DFT results

Compound & Symmetry & Theory & Remark & Result \\
\hline
Sc3AsS2 & Immm & r2SCAN+rVV10 & - & elongation of the crystal's equilibrium form 1.02; flatness of the Wulff construction 1.003; weighted surface energy γ̄ (Wulff shape) 0.83 J/m^2; formation energy of a 5-nanometer particle -1.845 eV per atom; Wulff shape sphericity Ψ 0.81 \\
Ti₂V₂C₃ & C2/m & r2SCAN meta-GGA & - & elongation of the crystal's equilibrium form 1.04; flatness of the Wulff construction 1.04; proportion of the equilibrium particle surface occupied by the dominant facet type 64 %; weighted surface energy γ̄ (Wulff shape) 2.233 J/m^2; formation energy of a 5-nanometer particle -0.601 eV per atom; Wulff shape sphericity Ψ 0.83 \\
CuGeSiP₃ & Cm & r2SCAN meta-GGA & - & elongation of the crystal's equilibrium form 1.15; flatness of the Wulff construction 1.01; proportion of the equilibrium particle surface occupied by the dominant facet type 20 %; weighted surface energy γ̄ (Wulff shape) 0.91 J/m^2; formation energy of a 5-nanometer particle -0.069 eV per atom; Wulff shape sphericity Ψ 0.95 \\
DyZnSn & P63/mmc & r2SCAN+rVV10 & - & elongation of the crystal's equilibrium form 1; flatness of the Wulff construction 1.122; weighted surface energy γ̄ (Wulff shape) 1.33 J/m^2; formation energy of a 5-nanometer particle -0.473 eV per atom; Wulff shape sphericity Ψ 0.95 \\
Ca₅Sn₂Bi & I4/mcm & r2SCAN+rVV10 & - & elongation of the crystal's equilibrium form 1; flatness of the Wulff construction 1.131; weighted surface energy γ̄ (Wulff shape) 0.80 J/m^2; formation energy of a 5-nanometer particle -0.679 eV per atom; Wulff shape sphericity Ψ 0.97 \\
Ge₂SbTe₄ & C2/m & r2SCAN+rVV10 & - & elongation of the crystal's equilibrium form 1.07; flatness of the Wulff construction 1.332; proportion of the equilibrium particle surface occupied by the dominant facet type 30 %; weighted surface energy γ̄ (Wulff shape) 0.30 J/m^2; formation energy of a 5-nanometer particle 0.064 eV per atom; Wulff shape sphericity Ψ 0.91 \\
Ti6AuGa & Pm-3 & r2SCAN+rVV10 & - & elongation of the crystal's equilibrium form 1; flatness of the Wulff construction 1; weighted surface energy γ̄ (Wulff shape) 2.28 J/m^2; formation energy of a 5-nanometer particle -0.091 eV per atom; Wulff shape sphericity Ψ 0.98 \\
Nb₃N₂ & R3̄c & r2SCAN+rVV10 & - & elongation of the crystal's equilibrium form 1.13; flatness of the Wulff construction 1; weighted surface energy γ̄ (Wulff shape) 2.66 J/m^2; formation energy of a 5-nanometer particle -0.937 eV per atom; Wulff shape sphericity Ψ 0.95 \\
Zr₇N₈ & P1̄ & r2SCAN meta-GGA & - & elongation of the crystal's equilibrium form 1.01; flatness of the Wulff construction 1.04; proportion of the equilibrium particle surface occupied by the dominant facet type 30 %; weighted surface energy γ̄ (Wulff shape) 1.47 J/m^2; formation energy of a 5-nanometer particle -1.716 eV per atom; Wulff shape sphericity Ψ 0.83 \\
Th₃Si₂S & Immm & r2SCAN meta-GGA & - & elongation of the crystal's equilibrium form 1.01; flatness of the Wulff construction 1.025; weighted surface energy γ̄ (Wulff shape) 0.96 J/m^2; formation energy of a 5-nanometer particle -0.986 eV per atom; Wulff shape sphericity Ψ 0.82 \\
BaGa₂As₂ & P2₁/c & r2SCAN+rVV10 & - & elongation of the crystal's equilibrium form 1.02; flatness of the Wulff construction 1.245; proportion of the equilibrium particle surface occupied by the dominant facet type 53 %; weighted surface energy γ̄ (Wulff shape) 0.64 J/m^2; formation energy of a 5-nanometer particle -0.675 eV per atom; Wulff shape sphericity Ψ 0.87 \\
Gd₃InO₆ & R3̄ & r2SCAN+rVV10 & - & elongation of the crystal's equilibrium form 1; flatness of the Wulff construction 1.05; proportion of the equilibrium particle surface occupied by the dominant facet type 33 %; weighted surface energy γ̄ (Wulff shape) 1.45 J/m^2; formation energy of a 5-nanometer particle -3.128 eV per atom; Wulff shape sphericity Ψ 0.938 \\
Ti5Si3 & P63/mcm & r2SCAN+rVV10 & - & elongation of the crystal's equilibrium form 1; flatness of the Wulff construction 1.142; proportion of the equilibrium particle surface occupied by the dominant facet type 31 %; weighted surface energy γ̄ (Wulff shape) 2.50 J/m^2; formation energy of a 5-nanometer particle -0.524 eV per atom; Wulff shape sphericity Ψ 0.97 \\
CaNbN₂ & R3̄m & r2SCAN meta-GGA & - & elongation of the crystal's equilibrium form 1.07; flatness of the Wulff construction 1; proportion of the equilibrium particle surface occupied by the dominant facet type 100 %; weighted surface energy γ̄ (Wulff shape) 0.88 J/m^2; formation energy of a 5-nanometer particle -1.277 eV per atom; Wulff shape sphericity Ψ 0.81 \\
GST-415 & Immm & r2SCAN+rVV10 & with most of the surface rearranged & elongation of the crystal's equilibrium form 1.02; flatness of the Wulff construction 1.009; proportion of the equilibrium particle surface occupied by the dominant facet type 26 %; weighted surface energy γ̄ (Wulff shape) 0.30 J/m^2; formation energy of a 5-nanometer particle 0.078 eV per atom; Wulff shape sphericity Ψ 0.95 \\
PrCuGa₃ & I4mm & r2SCAN+rVV10 & - & elongation of the crystal's equilibrium form 1.15; flatness of the Wulff construction 1; weighted surface energy γ̄ (Wulff shape) 1.38 J/m^2; formation energy of a 5-nanometer particle -0.401 eV per atom; Wulff shape sphericity Ψ 0.94; proportion of the equilibrium crystal habit covered by {001} faces 4 % \\
MgHf₅N₆ & C2/m & r2SCAN meta-GGA & - & elongation of the crystal's equilibrium form 1.01; flatness of the Wulff construction 1; weighted surface energy γ̄ (Wulff shape) 1.67 J/m^2; formation energy of a 5-nanometer particle -1.661 eV per atom \\
SrIr₂O₆ & P3̄1m & r2SCAN meta-GGA & - & elongation of the crystal's equilibrium form 1; flatness of the Wulff construction 1.25; weighted surface energy γ̄ (Wulff shape) 0.873 J/m^2; formation energy of a 5-nanometer particle -1.300 eV per atom; Wulff shape sphericity Ψ 0.89 \\
BaPd(NO₂)₄·H₂O & P2₁/c & r2SCAN meta-GGA & with most of the surface rearranged & elongation of the crystal's equilibrium form 1.28; flatness of the Wulff construction 1.015; proportion of the equilibrium particle surface occupied by the dominant facet type 28 %; weighted surface energy γ̄ (Wulff shape) 0.24 J/m^2; formation energy of a 5-nanometer particle -0.788 eV per atom \\
ZnTi₄N₃ & P6₃/mmc & r2SCAN meta-GGA & - & elongation of the crystal's equilibrium form 1.13; flatness of the Wulff construction 1; proportion of the equilibrium particle surface occupied by the dominant facet type 45 %; weighted surface energy γ̄ (Wulff shape) 1.93 J/m^2; formation energy of a 5-nanometer particle -1.373 eV per atom; Wulff shape sphericity Ψ 0.92 \\
Lu₂MoO₆ & C2/c & r2SCAN meta-GGA & - & elongation of the crystal's equilibrium form 1.23; flatness of the Wulff construction 1.1; proportion of the equilibrium particle surface occupied by the dominant facet type 35 %; weighted surface energy γ̄ (Wulff shape) 0.96 J/m^2; formation energy of a 5-nanometer particle -3.067 eV per atom; Wulff shape sphericity Ψ 0.913 \\
HgZnGe₂Sb₄ & I4̄ & r2SCAN+rVV10 & - & elongation of the crystal's equilibrium form 1.03; flatness of the Wulff construction 1; proportion of the equilibrium particle surface occupied by the dominant facet type 30 %; weighted surface energy γ̄ (Wulff shape) 0.59 J/m^2; formation energy of a 5-nanometer particle 0.174 eV per atom; Wulff shape sphericity Ψ 0.97 \\
Sr₂CuO₄ & I4/mmm & r2SCAN+rVV10 & with most of the surface rearranged & elongation of the crystal's equilibrium form 1; flatness of the Wulff construction 1.35; proportion of the equilibrium particle surface occupied by the dominant facet type 50 %; weighted surface energy γ̄ (Wulff shape) 1.033 J/m^2; formation energy of a 5-nanometer particle -1.984 eV per atom; Wulff shape sphericity Ψ 0.91 \\
CoBe3 & I4/mmm & r2SCAN meta-GGA & - & elongation of the crystal's equilibrium form 1.05; flatness of the Wulff construction 1; proportion of the equilibrium particle surface occupied by the dominant facet type 38 %; weighted surface energy γ̄ (Wulff shape) 2.64 J/m^2; formation energy of a 5-nanometer particle -0.052 eV per atom; Wulff shape sphericity Ψ 0.96 \\